Simulation summary

When the reaction Al(Me2amd)* + 2 F* → AlF2(Me2amd)(g) (Me2amd = N,N'-dimethylacetamidinate) at the added Al atom (originally bonded to 5 F) on α-AlF3(01-12) with an added AlF3 monomer (A = 1.92 nm² per surface cell) is calculated with HSE06-D3(BJ)//r2SCAN+rVV10 (remark: not checked against measurements; a state may be metastable), the ΔE_des of the etch product is 2.74 eV.

We ran rev-vdW-DF2//r2SCAN+rVV10 on the reaction Al(C2H5)* + 2 F* → Al vacancy + AlF2(C2H5)(g) at a top Al atom (originally bonded to 3 F and 3 O) on surface-fluorinated α-Al2O3(0001), 10.2 F nm⁻² (reconstructed surface, 1.37 nm² cell) (remark: not checked against measurements; a state may be metastable; the starting site has a lower form; the surface has many rebuilt forms, and lower ones may exist) and found that its ΔE_des of the etch product is 4.03 eV.

We ran rev-vdW-DF2//r2SCAN+rVV10 on the reaction Hf(CH3COO)4* + 4 H* (on O) → Hf vacancy holding 4 H + Hf(CH3COO)4(g) at a top Hf atom (originally bonded to 5 O) on amorphous HfO2 with an unpassivated surface (A = 1.19 nm² per surface cell) (remark: not checked against measurements; a state may be metastable; crowded by its periodic images; one patch of a glass that a learned potential made) and found that its ΔE_des of the etch product is 2.95 eV.

We ran HSE06-D3(BJ)//r2SCAN+rVV10 on the reaction Hf(hfac)* + 3 F* → HfF3(hfac)(g) at the added Hf atom (originally bonded to 6 F) on (100) surface of HfF4 with one extra HfF4 unit (A = 1.52 nm² per surface cell) (remark: not checked against measurements) and found that its ΔE_des of the etch product is 2.23 eV.

When the reaction Hf* + 4 F* → Hf vacancy + HfF4(g) at a top Hf atom (originally bonded to 6 F) on (100) surface of HfF4 (A = 1.52 nm² per surface cell) is calculated with rev-vdW-DF2//r2SCAN+rVV10 (remark: not checked against measurements), the ΔE_des of the etch product is 2.69 eV.